Computed values

Calculations on layered CoLiO₂ (#166) with mTASK yield a band gap calculated with the mTASK functional of 2.35 eV.